Ag at the coincidence interface of Mo(110) with Ta-terminated WC-type TaN(0001), most stable site, one solute atom per 1.05 nm², matched at 15:14 surface cells, rotated by 0.4°, TaN strained by 1.4% and -0.7% by r2SCAN meta-GGA (remark: an idealized interface, with no sites tried inside the TaN) -> r_min(Ag–Ta) measured from the solute 2.74 Å, r_min(Ag–Mo) measured from the solute 2.74 Å, Bader charge on the Ag solute atom -0.76 e, V_Voronoi of the Ag solute 16.8 Å³